Simulation summary

crystal, symmetry, case, theory, remark, result, lab value
Al2Ni, P-3m1, -, PET-OMAD-S (machine-learned potential), -, volume 13 Å³ per atom, -
Ti8Si5Ge3, Cm, at a pressure of 2 GPa, DFT-PBE, -, density of states within about 0.4 eV of the Fermi level 0.581 states/eV per atom, -
CdBe3S4, P3m1, -, PET-OMat-S+D3(BJ) (machine-learned potential), -, formation energy -0.9 eV per atom, -
FeAl (iron monoaluminide), Pm-3m, "+1.6% biaxial strain parallel to (001), zero out-of-plane strain", DFT (LDA), -, magnetic moment 0.4 μB per atom, -
As2S3 (diarsenic trisulfide), -, two-dimensional crystal, DFT (r2SCAN), -, ionization energy 5.8 eV, -
Pt3Cu, Pmmm, +2.4% uniaxial deformation along [001], MACE-MPA-0 (machine-learned potential), -, volume 15 Å³ per atom, -
InAlPAs, R3m, biaxially strained by +2% in the (0001) plane, DFT-PBEsol, -, strain normal to the (0001) plane -1.124 %, -
ScCu3Ga2O6, C2/m, -, DFT-PBE, -, calculated smallest direct gap 1.380 eV, -
K3ClBr2, P-6m2, P-6m2 order with 19% unlike pairs, DFT-PBEsol, -, volume 34 Å³ per atom, -
H4InNF4, I4/mcm, -, PBEsol+D3(BJ), doubtful: it includes the strain energy of another functional's geometry, formation energy -1.6 eV per atom, -
Ba3NiP2O9, P63/mmc, -, PBE+U, -, lattice constant a 5.629 Å; lattice constant c 13.42 Å, -
cubic barium zirconium oxide, -, starting from the R3m structure, DFT-PBE, doubtful: it includes the strain energy of another functional's geometry, formation energy -3.3 eV per atom, formation enthalpy -423.2 kcal/mol (298 K)
Sb2B3N5, R3m, -, LAK, -, calculated band gap 0.0 eV, -
TiMoN2, P63/mmc, -, AM05, -, density of states within about 0.2 eV of the Fermi level 0.578 states/eV per atom, -
α-beryllium dichloride, Ibam, "+3.6% biaxial strain parallel to (001), zero out-of-plane strain", DFT (LDA), -, "hole mass (harmonic mean over directions) 2.936 m_e; energy relative to the unstrained cell 3.430 meV/atom; mean in-plane stress, positive in tension 0.636 GPa", -
CdSnO2, P4/nmm, on the lattice of MgSnO2, PBE+D3(BJ), -, mean distance to the nearest neighbour 2.212 Å; mean distance from the Cd site to its 4 nearest neighbours 2.203 Å, -